Sc3Au2Ag (space group P4/mmm) by r²SCAN+rVV10 => formation energy -0.69 eV/atom
Co₃Si (space group No. 63) by r²SCAN => volume per atom 10.5 Å³ per atom
ScRh₄Al₃ (space group No. 166) by PBEsol => mean density of states in a window of roughly ±0.2 eV centred on EF 0.263 states/eV per atom, G_VRH 97.51 GPa, VRH Young's modulus 250.7 GPa, elastic stiffness coefficient c11 326.6 GPa, elastic stiffness coefficient c12 129.3 GPa, elastic stiffness coefficient c13 128.3 GPa
Ge4SSeTe2 (space group R3m), R3m order with 30% unlike pairs by r²SCAN => electron effective mass 0.25 mₑ
Ti₆MoCo₅ (space group No. 71) by EAM (force field) (remark: without LO-TO splitting) => highest phonon wavenumber at q = 0 (without LO–TO splitting) 298 cm⁻¹
Sc₂Rh₄PbAl (space group No. 123) by vdW-DF3-opt1 => volume per atom 15.8 Å³ per atom
Ca₃MgZn₂N₂Sb₂ (space group No. 6) by PET-OMat-S (machine-learned potential) => formation energy -0.64 eV/atom
CdZn₃Se₃Te (space group No. 160) by PET-OMAD-S (machine-learned potential) => elastic stiffness coefficient c44 18.68 GPa, Hill-averaged Poisson ratio 0.324, speed of sound (longitudinal, polycrystalline) 3.889 km/s, aggregate shear-wave velocity VS 1.983 km/s, Debye temperature from elastic constants 225.8 K